monoclinic hafnia, copper on the hafnium site (Cu(Hf)), N↑ − N↓ equivalent to 1 μB at q = 0 and 2 μB at q = -1, higher-lying local minimum at q = -1
functional: DD-r²SCAN + one-dimensional multiphonon theory with HSE06 coupling
remark: the same atoms are lower as another defect; the host also self-traps holes; near or past the s-wave limit, so it only shows fast capture; such values missed their lab check badly, and real capture can be far faster
direct multiphonon capture cross-section at 300 K (hole capture at charge -1): 5.4e-15 cm²